Computed values

crystal; case; functional; remark; result
aqueous cleavage of the In-O bond of [In(OH)3-OSi(OH)3]⁻ (a cluster model of a silicate of In) by HF with H3O⁺; 3 extra explicit H2O, [preassociated etchant] = 1 M, via initial coordination of the entering group to the metal; PBE0-D3(BJ)/SMD//B3LYP-D4; "this method missed its lab check; the change with temperature is unreliable; the metal has fewer neighbors than in many solids, so may react far more easily than its film; the metal may hold too few waters; ωB97M-V's barriers on metals are below measured ones; forms with a further bridge, which can be much lower, were left out"; base-10 logarithm of the per-bond Eyring rate in s⁻¹ at 80 °C and a pre-associated etchant concentration of 1 mol L⁻¹ 7.8
water-induced rupture of the Ge–Ge bond in the model germanium cluster GeH(OH)2-GeH3 with the aid of NH3 in aqueous medium; extra explicit waters: 3, etchant: 1 M, mechanism: associative; PBE0-D3(BJ)/SMD//B3LYP-D4; "this method missed its lab check; the change with temperature is unreliable; ωB97M-V's barriers for Ge and SiGe are far above those from measured etch rates"; log10(k_Eyring/s⁻¹) per bond at 80 °C with 1 mol/L etchant -3.4
cleavage of the Si–Si bond in the Si cluster model Si(SiH3)(OH)2-SiH3 by aqueous F⁻; extra explicit waters: 6, etchant: 1 M, mechanism: associative; LC-ωPBE-D3(BJ)/SMD//B3LYP-D4; "this method missed its lab check; the change with temperature is unreliable"; log10(k_Eyring/s⁻¹) per bond at 80 °C with 1 mol/L etchant 3.1
the aqueous cleavage of the Ge-Si bond of Ge(SiH3)2(OH)-SiH3 (a cluster model of SiGe) by HF with H3O⁺; 3 further explicit waters, etchant at 1 mol/L, its parts already together, direct path with no adduct; PBE0-D3(BJ)/SMD//B3LYP-D4; "this method missed its lab check; the change with temperature is unreliable; ωB97M-V's barriers for Ge and SiGe are far above those from measured etch rates"; base-10 logarithm of the per-bond Eyring rate in s⁻¹ at 80 °C and a pre-associated etchant concentration of 1 mol L⁻¹ -12.8
aqueous In–O cleavage reaction between NH2OH (reacting at its O site) and In(OH)2(H2O)-OIn(OH)2(H2O) (a molecular model of In2O3); 3 additional explicit H₂O, etchant at 1 mol L⁻¹, path starting with binding of the new group at the metal center; LC-ωPBE-D3(BJ)/SMD//B3LYP-D4; "this method missed its lab check; the change with temperature is unreliable; the metal has fewer neighbors than in many solids, so may react far more easily than its film; the metal may hold too few waters; ωB97M-V's barriers on metals are below measured ones; forms with a further bridge, which can be much lower, were left out"; log10(k_Eyring/s⁻¹) per bond at 80 °C with 1 mol/L etchant 5.8
the aqueous oxidation of the Si-H bond of Si(OSiH3)2(SiH3)-H (a cluster model of silicon's native oxide) by peracetic acid with HF; 3 further explicit waters, etchant at 1 mol/L, its parts already together, multistep oxidation; r2SCAN-D4/SMD//B3LYP-D4; "this method missed its lab check; the change with temperature is unreliable"; base-10 logarithm of the per-bond Eyring rate in s⁻¹ at 80 °C and a pre-associated etchant concentration of 1 mol L⁻¹ 2.6
H2PO4⁻-assisted hydrolysis of the Si–N bond in Si(NH2)3-N(SiH3)2 (a silicon nitride cluster model) in aqueous solution; extra explicit waters: 3, etchant: 1 M, mechanism: associative; ωB97M-V/C-PCM//B3LYP-D4; "this method missed its lab check; the change with temperature is unreliable; another of the molecules may react from a side branch more easily; a lower path may exist; ωB97M-V's Si-N barriers are far below those from measured etch rates"; "log10(k_Eyring/s⁻¹) per bond at 80 °C with 1 mol/L etchant 0.0; log10(k_Eyring/s⁻¹) per bond at 160 °C with 1 mol/L etchant 0.6"
H3PO4-mediated Si–N bond scission in the SiCN model cluster SiF3-N(CH3)2 in water; extra explicit waters: 3, etchant: 1 M, mechanism: associative; r2SCAN-D4/SMD//B3LYP-D4; "this method missed its lab check; the change with temperature is unreliable; another path, with a much lower barrier, may be taken instead; rough, as its top isn't a saddle; ωB97M-V's Si-N barriers are far below those from measured etch rates"; "log10(k_Eyring/s⁻¹) per bond at 80 °C with 1 mol/L etchant 3.3; log10(k_Eyring/s⁻¹) per bond at 160 °C with 1 mol/L etchant 5.4"